First-principles data

Task: estimate the GAM result for the (110) surface of CoNi3Cu2 in P4mm (7.0 Å film).
Answer: E$_{vac}$ − E$_{F}$ 4.47 eV

Q: What does MACE-MPA-0 (machine-learned potential) give for CuSc$_{6}$Se$_{2}$ in P$\bar{6}$2m, No. 189?
A: The cell volume per atom is 19.8 Å³/atom.

Task: estimate the r²SCAN+rVV10 result for Co at the Rh position (Co$_{\mathrm{Rh}}$) in skutterudite rhodium triarsenide (1 in 8).
Answer: calculated gap between the highest occupied and lowest unoccupied levels 0.000 eV

Q: What does r2SCAN give for Sn$_{2}$In$_{3}$Ag$_{3}$Cu$_{4}$ in Cm, No. 8?
A: The density of states within about 0.4 eV of the Fermi energy is 0.343 states/eV per atom.